{"formula": "trigonal MgMnO2", "sg": "#156", "xc": "rigid-ion Morse (force field)", "remark": "not the ground state", "elastic constant C44 [GPa]": 32.74}
{"formula": "trigonal Ti4In2NO", "sg": "#164", "xc": "MACE-MPA-0 (machine-learned potential)", "elastic constant C44 [GPa]": 69.29}
{"formula": "hexagonal HfVN2", "sg": "#187", "xc": "PET-OMAD-S (machine-learned potential)", "elastic constant C44 [GPa]": 111.2, "νH": 0.282, "polycrystalline longitudinal sound velocity [km/s]": 6.529, "shear sound speed (polycrystalline) [km/s]": 3.598, "θD from the mean sound velocity [K]": 557.2}
{"formula": "Sc2AgCuCl8", "sg": "P-4", "xc": "SevenNet-l3i5 (machine-learned potential)", "elastic constant C44 [GPa]": 2.62}
{"formula": "hexagonal TaCu5", "sg": "#182", "xc": "PET-MAD-S 1.6 (machine-learned potential)", "elastic constant C44 [GPa]": 40.78, "νH": 0.337, "polycrystalline longitudinal sound velocity [km/s]": 4.704, "shear sound speed (polycrystalline) [km/s]": 2.333, "θD from the mean sound velocity [K]": 334.3}
{"formula": "Li2NbBiO6", "sg": "R-3", "xc": "SevenNet-0 (machine-learned potential)", "elastic constant C44 [GPa]": 67.55, "νH": 0.242, "polycrystalline longitudinal sound velocity [km/s]": 5.415, "shear sound speed (polycrystalline) [km/s]": 3.157, "θD from the mean sound velocity [K]": 458.6}
{"formula": "rhombohedral Zn2SeTe", "sg": "#166", "xc": "PET-MAD-S 1.6 (machine-learned potential)", "elastic constant C44 [GPa]": 34.82, "νH": 0.286, "polycrystalline longitudinal sound velocity [km/s]": 4.131, "shear sound speed (polycrystalline) [km/s]": 2.263, "θD from the mean sound velocity [K]": 272.0}
{"formula": "rhombohedral ScBi2AlO6", "sg": "#146", "xc": "SevenNet-l3i5 (machine-learned potential)", "elastic constant C44 [GPa]": 49.15, "νH": 0.281, "polycrystalline longitudinal sound velocity [km/s]": 4.857, "shear sound speed (polycrystalline) [km/s]": 2.680, "θD from the mean sound velocity [K]": 381.5}
{"formula": "Ti4Cr2CN", "sg": "P-3m1", "xc": "PET-OMat-S (machine-learned potential)", "elastic constant C44 [GPa]": 27.82, "νH": 0.438, "polycrystalline longitudinal sound velocity [km/s]": 6.344, "shear sound speed (polycrystalline) [km/s]": 2.115, "θD from the mean sound velocity [K]": 306.6}
{"formula": "tetragonal MnFeCo6", "sg": "#123", "xc": "PET-OMat-S (machine-learned potential)", "elastic constant C44 [GPa]": 126.1, "νH": 0.156, "polycrystalline longitudinal sound velocity [km/s]": 4.803, "shear sound speed (polycrystalline) [km/s]": 3.065, "θD from the mean sound velocity [K]": 451.5}
{"formula": "ZnIn2SiO6", "sg": "P-6m2", "xc": "MACE-MPA-0 (machine-learned potential)", "elastic constant C44 [GPa]": 46.15, "νH": 0.337, "polycrystalline longitudinal sound velocity [km/s]": 4.721, "shear sound speed (polycrystalline) [km/s]": 2.340, "θD from the mean sound velocity [K]": 339.5}
{"formula": "rhombohedral InBSb2", "sg": "#160", "xc": "PET-MAD-S 1.6 (machine-learned potential)", "elastic constant C44 [GPa]": 29.58, "νH": 0.272, "Vickers hardness predicted by an empirical model [GPa]": 4.308, "polycrystalline longitudinal sound velocity [km/s]": 3.897, "shear sound speed (polycrystalline) [km/s]": 2.183, "θD from the mean sound velocity [K]": 245.4}